formula; space group; case; theory; remark; result
Co; Fm-3m; interstitial F diffusion, ferromagnetic, 1 bar F2, assuming a dilute solution and no compound formation; r2SCAN + harmonic transition-state theory on rescaled RPBE geometries and vibrations; "not checked against measurements; this functional tends to overestimate metals' moments"; "log₁₀ of the permeability Φ (atoms m⁻¹ s⁻¹) at 100 °C -5.1; log₁₀ of the permeability Φ (atoms m⁻¹ s⁻¹) at 400 °C 5.3; log₁₀ of the permeability Φ (atoms m⁻¹ s⁻¹) at 800 °C 10.2"
SiTi; Pnma; interstitial N diffusion, along the fastest direction [010], p(N2) = 1 bar, assuming a dilute solution and no compound formation; RPBE + harmonic transition-state theory on rescaled r2SCAN geometries and vibrations; not checked against measurements; "log₁₀ of the permeability Φ (atoms m⁻¹ s⁻¹) at 100 °C -7.1; log₁₀ of the permeability Φ (atoms m⁻¹ s⁻¹) at 400 °C 4.0; log₁₀ of the permeability Φ (atoms m⁻¹ s⁻¹) at 800 °C 9.3"
Al3Nb; I4/mmm; interstitial O diffusion, (001) in-plane, fastest direction overall, O2 gas at 1 bar, extrapolated from infinite dilution assuming no compound forms; r2SCAN+rVV10 + harmonic transition-state theory on rescaled r2SCAN geometries and vibrations; "not checked against measurements; beyond the dilute limit, so only a formal value"; "log₁₀ of the permeability Φ (atoms m⁻¹ s⁻¹) at 100 °C 32.4; log₁₀ of the permeability Φ (atoms m⁻¹ s⁻¹) at 400 °C 25.8; log₁₀ of the permeability Φ (atoms m⁻¹ s⁻¹) at 800 °C 22.8"
W; Im-3m; interstitial O diffusion, O2 pressure of 1 bar, dilute limit assumed, compound phases excluded; r2SCAN + harmonic transition-state theory; this method missed its lab check on diffusivities; "log₁₀ of the permeability Φ (atoms m⁻¹ s⁻¹) at 100 °C 3.4; log₁₀ of the permeability Φ (atoms m⁻¹ s⁻¹) at 400 °C 9.8; log₁₀ of the permeability Φ (atoms m⁻¹ s⁻¹) at 800 °C 12.8"
Al3Ni2; P-3m1; interstitial O diffusion, fastest diffusion direction, in the (001) plane, p(H2O) = p(H2) = 1 bar, assuming a dilute solution and no compound formation; RPBE + harmonic transition-state theory on rescaled r2SCAN geometries and vibrations; "not checked against measurements; a lower path may have been missed; reaching this path from the most stable site may cost more"; "log₁₀ of the permeability Φ (atoms m⁻¹ s⁻¹) at 100 °C 7.8; log₁₀ of the permeability Φ (atoms m⁻¹ s⁻¹) at 400 °C 13.2"
Al3Sc; Pm-3m; interstitial B diffusion, exposed to B2H6 and H2 at 1 bar each, extrapolated from infinite dilution, ignoring compound formation; r2SCAN+rVV10 + harmonic transition-state theory on rescaled r2SCAN geometries and vibrations; not checked against measurements; "log₁₀ of the permeability Φ (atoms m⁻¹ s⁻¹) at 100 °C -14.3; log₁₀ of the permeability Φ (atoms m⁻¹ s⁻¹) at 400 °C 4.5"
RuSi; Pm-3m; H migration by the interstitial mechanism, no tunneling, under 1 bar of H2, as if the solution stayed dilute and no compound formed; PBEsol + harmonic transition-state theory on rescaled r2SCAN geometries and vibrations; "not checked against measurements; rough, as the barrier is comparable to kT"; "log₁₀ of the permeability Φ (atoms m⁻¹ s⁻¹) at 100 °C -4.8; log₁₀ of the permeability Φ (atoms m⁻¹ s⁻¹) at 400 °C 6.0; log₁₀ of the permeability Φ (atoms m⁻¹ s⁻¹) at 800 °C 11.0"
AlN2Ti; I41/amd; interstitial H diffusion, tunneling neglected, fastest direction, which lies in the (001) plane, at 1 bar H2, assuming a dilute solution and no compound formation; RPBE + harmonic transition-state theory on rescaled r2SCAN geometries and vibrations; not checked against measurements; "log₁₀ of the permeability Φ (atoms m⁻¹ s⁻¹) at 100 °C -19.4; log₁₀ of the permeability Φ (atoms m⁻¹ s⁻¹) at 400 °C -2.2; log₁₀ of the permeability Φ (atoms m⁻¹ s⁻¹) at 800 °C 5.8"
TiN; Fm-3m; O migration by the interstitial mechanism, under 1 bar of O2, as if the solution stayed dilute and no compound formed; RPBE + harmonic transition-state theory on rescaled r2SCAN geometries and vibrations; not checked against measurements; "log₁₀ of the permeability Φ (atoms m⁻¹ s⁻¹) at 100 °C -28.6; log₁₀ of the permeability Φ (atoms m⁻¹ s⁻¹) at 400 °C -7.8; log₁₀ of the permeability Φ (atoms m⁻¹ s⁻¹) at 800 °C 1.8"
Cu; Fm-3m; I migration by the interstitial mechanism, at rest I takes a site of Cu and pushes that atom out, under 1 bar of I2, as if the solution stayed dilute and no compound formed; PBEsol + harmonic transition-state theory on rescaled r2SCAN geometries and vibrations; "not checked against measurements; the small cell strains the interstitial, raising its energy; the small cell strains the saddle, raising its energy"; "log₁₀ of the permeability Φ (atoms m⁻¹ s⁻¹) at 100 °C -76.2; log₁₀ of the permeability Φ (atoms m⁻¹ s⁻¹) at 400 °C -34.2; log₁₀ of the permeability Φ (atoms m⁻¹ s⁻¹) at 800 °C -14.7"
Pt; Fm-3m; interstitial N diffusion, N2 pressure of 1 bar, dilute limit assumed, compound phases excluded; r2SCAN+rVV10 + harmonic transition-state theory on rescaled r2SCAN geometries and vibrations; "the same calculation in r2SCAN missed its lab check on diffusivities; run without spin, though r2SCAN would give the crystal moments"; "log₁₀ of the permeability Φ (atoms m⁻¹ s⁻¹) at 100 °C -32.4; log₁₀ of the permeability Φ (atoms m⁻¹ s⁻¹) at 400 °C -9.9; log₁₀ of the permeability Φ (atoms m⁻¹ s⁻¹) at 800 °C 0.7"
NTa; P-6m2; interstitial F diffusion, along [001], the fastest diffusion direction, p(HF) = p(H2) = 1 bar, assuming a dilute solution and no compound formation; RPBE + harmonic transition-state theory on rescaled r2SCAN geometries and vibrations; "not checked against measurements; a lower path may have been missed"; "log₁₀ of the permeability Φ (atoms m⁻¹ s⁻¹) at 100 °C -84.4; log₁₀ of the permeability Φ (atoms m⁻¹ s⁻¹) at 400 °C -39.0; log₁₀ of the permeability Φ (atoms m⁻¹ s⁻¹) at 800 °C -17.9"
Ir; Fm-3m; interstitial S diffusion, exposed to H2S and H2 at 1 bar each, extrapolated from infinite dilution, ignoring compound formation; RPBE + harmonic transition-state theory on rescaled r2SCAN geometries and vibrations; "not checked against measurements; the small cell strains the interstitial, raising its energy; the small cell strains the saddle, raising its energy"; "log₁₀ of the permeability Φ (atoms m⁻¹ s⁻¹) at 100 °C -74.0; log₁₀ of the permeability Φ (atoms m⁻¹ s⁻¹) at 400 °C -32.3; log₁₀ of the permeability Φ (atoms m⁻¹ s⁻¹) at 800 °C -12.9"
Ti; P63/mmc; interstitial O diffusion, direction of maximum diffusivity, only weakly anisotropic, in 1 bar O2, extrapolated from the dilute limit ignoring compound formation; r2SCAN + harmonic transition-state theory; "this method missed its lab check on diffusivities; beyond the dilute limit, so only a formal value"; "log₁₀ of the permeability Φ (atoms m⁻¹ s⁻¹) at 100 °C 69.1; log₁₀ of the permeability Φ (atoms m⁻¹ s⁻¹) at 400 °C 46.3; log₁₀ of the permeability Φ (atoms m⁻¹ s⁻¹) at 800 °C 35.8"
AlIr; Pm-3m; interstitial F diffusion, exposed to HF and H2 at 1 bar each, extrapolated from infinite dilution, ignoring compound formation; RPBE + harmonic transition-state theory on rescaled r2SCAN geometries and vibrations; "not checked against measurements; the real crystal is probably full of vacancies, unlike this ideal one"; "log₁₀ of the permeability Φ (atoms m⁻¹ s⁻¹) at 100 °C -51.2; log₁₀ of the permeability Φ (atoms m⁻¹ s⁻¹) at 400 °C -20.4; log₁₀ of the permeability Φ (atoms m⁻¹ s⁻¹) at 800 °C -6.1"
IrSi; Pnma; interstitial C diffusion, along [001], the fastest diffusion direction, p(CH4) = p(H2) = 1 bar, assuming a dilute solution and no compound formation; PBEsol + harmonic transition-state theory on rescaled r2SCAN geometries and vibrations; not checked against measurements; "log₁₀ of the permeability Φ (atoms m⁻¹ s⁻¹) at 100 °C -39.2; log₁₀ of the permeability Φ (atoms m⁻¹ s⁻¹) at 400 °C -9.4; log₁₀ of the permeability Φ (atoms m⁻¹ s⁻¹) at 800 °C 4.7"
RhSi; Pnma; interstitial N diffusion, along the fastest direction [010], p(N2) = 1 bar, assuming a dilute solution and no compound formation; r2SCAN + harmonic transition-state theory; not checked against measurements; "log₁₀ of the permeability Φ (atoms m⁻¹ s⁻¹) at 100 °C -22.3; log₁₀ of the permeability Φ (atoms m⁻¹ s⁻¹) at 400 °C -4.6; log₁₀ of the permeability Φ (atoms m⁻¹ s⁻¹) at 800 °C 3.7"
AlRu; Pm-3m; interstitial B diffusion, exposed to B2H6 and H2 at 1 bar each, extrapolated from infinite dilution, ignoring compound formation; r2SCAN + harmonic transition-state theory; not checked against measurements; log₁₀ of the permeability Φ (atoms m⁻¹ s⁻¹) at 100 °C -1.1
CTa; Fm-3m; interstitial O diffusion, O2 pressure of 1 bar, dilute limit assumed, compound phases excluded; r2SCAN + harmonic transition-state theory; not checked against measurements; "log₁₀ of the permeability Φ (atoms m⁻¹ s⁻¹) at 100 °C -22.4; log₁₀ of the permeability Φ (atoms m⁻¹ s⁻¹) at 400 °C -4.5; log₁₀ of the permeability Φ (atoms m⁻¹ s⁻¹) at 800 °C 3.9"
Al3Ti; I4/mmm; interstitial N diffusion, (001) in-plane, fastest direction overall, N2 gas at 1 bar, extrapolated from infinite dilution assuming no compound forms; RPBE + harmonic transition-state theory on rescaled r2SCAN geometries and vibrations; not checked against measurements; log₁₀ of the permeability Φ (atoms m⁻¹ s⁻¹) at 800 °C 13.8
Ru; P63/mmc; F migration by the interstitial mechanism, in the fastest direction, along [001], under 1 bar each of HF and H2, as if the solution stayed dilute and no compound formed; r2SCAN+rVV10 + harmonic transition-state theory on rescaled r2SCAN geometries and vibrations; "not checked against measurements; reaching this path from the most stable site may cost more"; "log₁₀ of the permeability Φ (atoms m⁻¹ s⁻¹) at 100 °C -70.0; log₁₀ of the permeability Φ (atoms m⁻¹ s⁻¹) at 400 °C -31.1; log₁₀ of the permeability Φ (atoms m⁻¹ s⁻¹) at 800 °C -13.0"
Zr; P63/mmc; interstitial H diffusion, near-isotropic, value for the fastest direction, excluding tunneling, 1 bar H2 atmosphere, hypothetical dilute solution without compound formation; r2SCAN+rVV10 + harmonic transition-state theory on rescaled r2SCAN geometries and vibrations; "the same calculation in r2SCAN missed its lab check on activation energies; beyond the dilute limit, so only a formal value"; "log₁₀ of the permeability Φ (atoms m⁻¹ s⁻¹) at 100 °C 20.4; log₁₀ of the permeability Φ (atoms m⁻¹ s⁻¹) at 400 °C 20.0; log₁₀ of the permeability Φ (atoms m⁻¹ s⁻¹) at 800 °C 19.8"
Mo; Im-3m; He migration by the interstitial mechanism, under 1 bar of He, as if the solution stayed dilute and no compound formed; r2SCAN + harmonic transition-state theory; "not checked against measurements; rough, as the barrier is comparable to kT"; "log₁₀ of the permeability Φ (atoms m⁻¹ s⁻¹) at 100 °C -58.1; log₁₀ of the permeability Φ (atoms m⁻¹ s⁻¹) at 400 °C -24.9; log₁₀ of the permeability Φ (atoms m⁻¹ s⁻¹) at 800 °C -9.6"
AlCo; Pm-3m; interstitial F diffusion, F2 pressure of 1 bar, dilute limit assumed, compound phases excluded; RPBE + harmonic transition-state theory on rescaled r2SCAN geometries and vibrations; "not checked against measurements; run without spin, though r2SCAN would give the crystal moments"; "log₁₀ of the permeability Φ (atoms m⁻¹ s⁻¹) at 100 °C -4.5; log₁₀ of the permeability Φ (atoms m⁻¹ s⁻¹) at 400 °C 5.7; log₁₀ of the permeability Φ (atoms m⁻¹ s⁻¹) at 800 °C 10.4"
Ni; Fm-3m; interstitial He diffusion, ferromagnetic, under 1 bar of He, as if the solution stayed dilute and no compound formed; PBEsol + harmonic transition-state theory on rescaled RPBE geometries and vibrations; "not checked against measurements; rough, as the barrier is comparable to kT"; "log₁₀ of the permeability Φ (atoms m⁻¹ s⁻¹) at 100 °C -47.2; log₁₀ of the permeability Φ (atoms m⁻¹ s⁻¹) at 400 °C -18.5; log₁₀ of the permeability Φ (atoms m⁻¹ s⁻¹) at 800 °C -5.3"
AlTi; P4/mmm; interstitial F diffusion, along [001], the fastest diffusion direction, p(HF) = p(H2) = 1 bar, assuming a dilute solution and no compound formation; RPBE + harmonic transition-state theory on rescaled r2SCAN geometries and vibrations; "not checked against measurements; run without spin, though r2SCAN would give the crystal moments"; "log₁₀ of the permeability Φ (atoms m⁻¹ s⁻¹) at 100 °C -5.4; log₁₀ of the permeability Φ (atoms m⁻¹ s⁻¹) at 400 °C 5.1; log₁₀ of the permeability Φ (atoms m⁻¹ s⁻¹) at 800 °C 10.0"
NiSi; Pnma; N migration by the interstitial mechanism, in the fastest direction, along [100], under 1 bar of N2, as if the solution stayed dilute and no compound formed; RPBE + harmonic transition-state theory on rescaled r2SCAN geometries and vibrations; "not checked against measurements; one hop wasn't confirmed by a DFT saddle, so a barrier may be higher; reaching this path from the most stable site may cost more"; "log₁₀ of the permeability Φ (atoms m⁻¹ s⁻¹) at 100 °C -22.6; log₁₀ of the permeability Φ (atoms m⁻¹ s⁻¹) at 400 °C -4.9; log₁₀ of the permeability Φ (atoms m⁻¹ s⁻¹) at 800 °C 3.4"
B2Ti; P6/mmm; interstitial O diffusion, fastest diffusion direction, in the (001) plane, p(H2O) = p(H2) = 1 bar, assuming a dilute solution and no compound formation; r2SCAN+rVV10 + harmonic transition-state theory on rescaled r2SCAN geometries and vibrations; not checked against measurements; "log₁₀ of the permeability Φ (atoms m⁻¹ s⁻¹) at 100 °C -53.7; log₁₀ of the permeability Φ (atoms m⁻¹ s⁻¹) at 400 °C -20.9; log₁₀ of the permeability Φ (atoms m⁻¹ s⁻¹) at 800 °C -5.6"
AlNi3; Pm-3m; interstitial Cl diffusion, exposed to HCl and H2 at 1 bar each, extrapolated from infinite dilution, ignoring compound formation; PBEsol + harmonic transition-state theory on rescaled r2SCAN geometries and vibrations; "not checked against measurements; run without spin, though r2SCAN would give the crystal moments; the small cell strains the interstitial, raising its energy; the small cell strains the saddle, raising its energy"; "log₁₀ of the permeability Φ (atoms m⁻¹ s⁻¹) at 100 °C -62.0; log₁₀ of the permeability Φ (atoms m⁻¹ s⁻¹) at 400 °C -26.7; log₁₀ of the permeability Φ (atoms m⁻¹ s⁻¹) at 800 °C -10.3"
Al2Cu; I4/mcm; interstitial N diffusion, along [001], the fastest diffusion direction, p(NH3) = p(H2) = 1 bar, assuming a dilute solution and no compound formation; PBEsol + harmonic transition-state theory on rescaled r2SCAN geometries and vibrations; "not checked against measurements; beyond the dilute limit, so only a formal value"; "log₁₀ of the permeability Φ (atoms m⁻¹ s⁻¹) at 100 °C 7.8; log₁₀ of the permeability Φ (atoms m⁻¹ s⁻¹) at 400 °C 15.0; log₁₀ of the permeability Φ (atoms m⁻¹ s⁻¹) at 800 °C 18.5"
Pd; Fm-3m; interstitial S diffusion, S2 pressure of 1 bar, dilute limit assumed, compound phases excluded; r2SCAN + harmonic transition-state theory; "not checked against measurements; run without spin, though r2SCAN would give the crystal moments"; log₁₀ of the permeability Φ (atoms m⁻¹ s⁻¹) at 800 °C 14.4
AlOs; Pm-3m; interstitial H diffusion, in H2 at 1 bar, quantum tunnelling not included, treated as a dilute solid solution with no compound phases; r2SCAN + harmonic transition-state theory; not checked against measurements; "log₁₀ of the permeability Φ (atoms m⁻¹ s⁻¹) at 100 °C 8.0; log₁₀ of the permeability Φ (atoms m⁻¹ s⁻¹) at 400 °C 13.1; log₁₀ of the permeability Φ (atoms m⁻¹ s⁻¹) at 800 °C 15.5"